DFT results

With hybrid DFT (HSE06), we obtain for Se on O's site in bixbyite In2O3 in Ia-3 (charge +1, spin 1/2, about C1 symmetry, nucleus: In with 5 O at 2.09 to 2.24 Å and 1 Se at 2.90 Å, 2.9 Å from the atom with the most spin) (remark: this charge is never the stable one; the isotropic part lacks core polarization) an A(¹¹⁵In) principal value (smallest in magnitude) of 28.7 MHz, an A(¹¹⁵In) principal value (second largest in magnitude) of 29.9 MHz and a principal ¹¹⁵In hyperfine coupling constant of largest magnitude of 67.3 MHz.